Relaxed structures from a DFT study of the etch step (*N)2(*NH)SiF + HF(g) + NH3(g) → (*N)(*NH)SiF2 + *NH + NH3(g) (HF breaking the Si-N back bond (to *N), with NH3 as the proton's relay) on amorphous Si3N4 with 4.3 NH2 and 4.3 NH per nm²

They can include metastable forms, forms that only their symmetry keeps from distorting, and reference structures, such as a clean host or a free molecule. Many lattices were held, and may come from another functional. Learned potentials proposed many of the starting structures, and made any amorphous part.

A slab (2 F, 27 H, 45 N and 31 Si atoms), relaxed in r2SCAN+rVV10 with the first 39 atoms held:
105
Lattice="10.7284 0 0 0.5929 10.8538 0 0 0 25" pbc="T T F"
H 2.188 4.547 6
H 5.754 2.33 6.18
H 10.494 4.261 6.169
H 3.997 7.335 6.398
H 6.981 8.052 6.418
H 3.483 2.948 6.589
H 6.258 10.457 6.727
H 5.228 4.859 6.786
Si 1.007 4.577 6.898
H 1.956 8.568 7.009
H 10.335 1.802 7.179
N 3.734 6.919 7.282
Si 5.192 1.868 7.478
N 3.711 2.662 7.536
N 8.811 6.255 7.483
H 2.967 10.382 7.474
N 5.474 0.144 7.553
H 8.732 0.884 7.606
H 11.187 8.916 7.608
N 0.959 6.191 7.706
Si 7.428 7.49 7.714
N 8.138 0.096 7.828
Si 4.791 5.75 7.882
Si 2.231 7.385 7.867
N 10.335 8.554 8.019
N 1.193 3.546 8.275
Si 10.277 6.88 8.401
N 3.258 10.443 8.433
Si 10.619 2.415 8.501
N 6.178 6.616 8.522
Si 6.697 0.455 8.707
N 6.376 2.136 8.839
Si 2.889 3.427 8.774
Si 9.291 9.658 8.783
Si 8.696 4.95 8.914
N 7.897 8.588 8.904
N 9.094 3.269 8.985
N 3.942 4.813 9.137
N 2.371 7.853 9.543
N 0.528 1.11 9.521
Si 2.246 0.79 9.61
Si 3.476 9.259 9.63
N 9.809 5.951 9.778
Si 7.526 3.019 9.85
N 7.274 4.737 9.908
N 3.041 2.257 10.014
N 4.968 8.632 10.012
Si 6.635 8.924 10.044
Si 6.416 6.197 10.211
N 7.087 10.541 10.344
N 9.646 10.523 10.307
Si 3.923 5.084 10.83
N 3.36 10.544 10.818
Si 10.551 0.23 10.872
Si 1.945 7.08 11.104
N 7.016 7.588 11.093
N 2.311 5.368 11.299
N 5.011 6.271 11.252
N 8.09 2.519 11.414
Si 10.031 5.774 11.44
Si 8.407 10.431 11.498
Si 3.599 2.445 11.643
N 4.599 3.76 11.592
Si 4.683 7.93 11.623
N 0.927 9.651 11.63
N 11.08 7.074 11.747
N 10.602 4.18 11.83
Si 9.671 2.77 12.083
N 10.635 1.359 12.196
N 3.005 7.986 12.162
Si 4.241 10.629 12.306
N 4.511 1.208 12.352
H 5.202 3.973 12.375
Si 1.493 4.315 12.448
Si 10.567 8.583 12.421
N 8.898 8.906 12.374
N 8.754 6.058 12.542
Si 7.892 7.538 12.536
N 5.212 9.255 12.61
N 2.22 2.756 12.657
H 8.157 5.273 12.788
N 7.571 0.533 12.884
Si 2.063 9.312 12.888
Si 7.375 2.232 13.113
F 6.763 3.804 13.126
Si 1.31 1.398 13.276
H 4.835 1.467 13.284
N 2.848 10.76 13.386
H 5.727 9.11 13.474
H 8.012 10.807 13.702
N 8.976 2.801 13.788
N 0.765 8.765 13.896
N 6.982 7.612 14.014
N 1.365 4.944 14.057
H 0.885 5.836 14.12
H 8.931 3.726 14.21
H 6.36 6.831 14.197
H 9.562 2.202 14.392
F 6.441 1.982 14.463
H 2.244 5.02 14.556
H 0.835 8.091 14.644
H 7.56 7.75 14.835
N 0.733 1.78 14.863
H 1.004 2.697 15.205
H 0.909 1.075 15.566

A slab (2 F, 30 H, 46 N and 31 Si atoms), relaxed in r2SCAN+rVV10 with the first 39 atoms held:
109
Lattice="10.7284 0 0 0.5929 10.8538 0 0 0 25" pbc="T T F"
H 2.188 4.547 6
H 5.754 2.33 6.18
H 10.494 4.261 6.169
H 3.997 7.335 6.398
H 6.981 8.052 6.418
H 3.483 2.948 6.589
H 6.258 10.457 6.727
H 5.228 4.859 6.786
Si 1.007 4.577 6.898
H 1.956 8.568 7.009
H 10.335 1.802 7.179
N 3.734 6.919 7.282
Si 5.192 1.868 7.478
N 3.711 2.662 7.536
N 8.811 6.255 7.483
H 2.967 10.382 7.474
N 5.474 0.144 7.553
H 8.732 0.884 7.606
H 11.187 8.916 7.608
N 0.959 6.191 7.706
Si 7.428 7.49 7.714
N 8.138 0.096 7.828
Si 4.791 5.75 7.882
Si 2.231 7.385 7.867
N 10.335 8.554 8.019
N 1.193 3.546 8.275
Si 10.277 6.88 8.401
N 3.258 10.443 8.433
Si 10.619 2.415 8.501
N 6.178 6.616 8.522
Si 6.697 0.455 8.707
N 6.376 2.136 8.839
Si 2.889 3.427 8.774
Si 9.291 9.658 8.783
Si 8.696 4.95 8.914
N 7.897 8.588 8.904
N 9.094 3.269 8.985
N 3.942 4.813 9.137
N 2.371 7.853 9.543
Si 2.263 0.798 9.612
N 0.544 1.147 9.56
Si 3.472 9.261 9.639
Si 7.491 3.041 9.824
N 9.796 5.959 9.784
N 7.27 4.75 9.883
N 3.088 2.263 9.992
N 4.975 8.643 9.988
Si 6.623 8.937 10.009
Si 6.408 6.205 10.221
N 7.104 10.541 10.338
N 9.65 10.538 10.295
Si 3.927 5.071 10.83
N 3.398 10.564 10.812
Si 10.531 0.266 10.889
Si 2.005 7.06 11.119
N 6.93 7.648 11.147
N 4.997 6.271 11.232
N 2.319 5.325 11.328
N 7.765 2.47 11.448
Si 10.021 5.758 11.448
Si 8.441 10.306 11.492
Si 3.641 2.446 11.62
N 4.667 3.769 11.626
Si 4.791 7.949 11.629
N 0.961 9.68 11.604
N 0.406 7.04 11.726
N 10.483 4.114 11.857
N 3.082 8.017 12.139
N 4.714 1.242 12.208
Si 9.414 2.752 12.249
N 10.471 1.355 12.261
N 8.972 8.831 12.282
Si 4.321 10.693 12.282
Si 6.421 1.68 12.439
Si 1.416 4.258 12.428
Si 10.639 8.547 12.378
H 5.014 4.068 12.532
N 8.691 6.022 12.474
N 2.211 2.701 12.561
Si 7.902 7.505 12.558
N 5.223 9.285 12.697
Si 2.126 9.343 12.841
N 7.276 0.286 12.861
H 6.183 9.572 12.88
Si 1.272 1.405 13.241
N 2.895 10.822 13.328
H 8.875 5.643 13.427
F 6.3 2.669 13.713
H 7.63 0.02 13.805
N 0.84 8.757 13.859
N 9.03 2.954 14.002
N 1.278 4.853 14.025
N 7.118 7.516 14.073
H 8.111 2.619 14.277
H 6.261 7.995 14.299
H 9.125 4.012 14.432
H 0.39 5.195 14.396
H 9.752 2.402 14.513
H 2.076 5.226 14.517
H 0.959 7.985 14.505
H 7.331 6.747 14.696
N 0.78 1.813 14.849
F 9.275 5.218 14.938
H 9.93 9.877 15.051
H 1.123 2.721 15.155
H 8.455 9.208 15.228
N 8.963 10.09 15.299
H 0.984 1.106 15.544
H 8.946 10.378 16.271

A slab (2 F, 30 H, 46 N and 31 Si atoms), relaxed in r2SCAN+rVV10 with the first 39 atoms held:
109
Lattice="10.7284 0 0 0.5929 10.8538 0 0 0 25" pbc="T T F"
H 2.188 4.547 6
H 5.754 2.33 6.18
H 10.494 4.261 6.169
H 3.997 7.335 6.398
H 6.981 8.052 6.418
H 3.483 2.948 6.589
H 6.258 10.457 6.727
H 5.228 4.859 6.786
Si 1.007 4.577 6.898
H 1.956 8.568 7.009
H 10.335 1.802 7.179
N 3.734 6.919 7.282
Si 5.192 1.868 7.478
N 3.711 2.662 7.536
N 8.811 6.255 7.483
H 2.967 10.382 7.474
N 5.474 0.144 7.553
H 8.732 0.884 7.606
H 11.187 8.916 7.608
N 0.959 6.191 7.706
Si 7.428 7.49 7.714
N 8.138 0.096 7.828
Si 4.791 5.75 7.882
Si 2.231 7.385 7.867
N 10.335 8.554 8.019
N 1.193 3.546 8.275
Si 10.277 6.88 8.401
N 3.258 10.443 8.433
Si 10.619 2.415 8.501
N 6.178 6.616 8.522
Si 6.697 0.455 8.707
N 6.376 2.136 8.839
Si 2.889 3.427 8.774
Si 9.291 9.658 8.783
Si 8.696 4.95 8.914
N 7.897 8.588 8.904
N 9.094 3.269 8.985
N 3.942 4.813 9.137
N 2.371 7.853 9.543
Si 2.264 0.8 9.61
N 0.544 1.141 9.555
Si 3.474 9.261 9.637
Si 7.496 3.038 9.814
N 9.803 5.952 9.788
N 7.268 4.741 9.879
N 3.083 2.267 9.999
N 4.976 8.653 10.026
Si 6.637 8.918 10.035
Si 6.422 6.204 10.22
N 7.102 10.536 10.342
N 9.645 10.538 10.307
Si 3.914 5.091 10.825
N 3.406 10.566 10.806
Si 10.536 0.258 10.888
Si 1.957 7.061 11.117
N 7.017 7.602 11.094
N 5.001 6.282 11.231
N 2.29 5.33 11.293
N 7.781 2.455 11.432
Si 9.995 5.761 11.464
Si 8.43 10.336 11.503
Si 3.641 2.461 11.625
N 4.651 3.794 11.631
Si 4.716 7.937 11.63
N 0.96 9.671 11.597
N 11.093 7.054 11.755
N 10.477 4.124 11.89
N 3.038 7.99 12.149
N 4.726 1.26 12.203
Si 9.427 2.741 12.247
N 10.496 1.352 12.255
Si 4.356 10.697 12.252
Si 6.423 1.74 12.439
Si 1.421 4.267 12.432
Si 10.618 8.577 12.423
N 8.937 8.876 12.356
H 5 4.093 12.536
N 8.661 6.022 12.481
N 2.22 2.713 12.579
Si 7.883 7.518 12.56
N 5.272 9.281 12.623
Si 2.122 9.35 12.844
N 7.376 0.408 12.894
Si 1.29 1.402 13.238
N 2.931 10.819 13.316
H 8.636 5.523 13.382
H 5.351 9.063 13.611
F 6.284 2.753 13.679
H 7.736 10.65 13.666
N 0.842 8.806 13.872
N 9.006 2.884 13.992
N 1.376 4.849 14.043
N 7.017 7.484 14.044
H 8.355 2.143 14.245
H 0.744 5.595 14.333
H 8.602 3.848 14.414
H 9.892 2.646 14.496
H 2.274 4.998 14.488
H 7.189 6.624 14.572
H 0.886 8.074 14.575
H 7.076 8.279 14.665
N 0.793 1.832 14.839
F 8.201 5.006 14.963
H 1.311 2.607 15.237
H 0.736 1.063 15.495
H 9.52 6.073 15.591
N 10.285 6.728 15.805
H 9.853 7.64 15.923
H 10.645 6.467 16.718
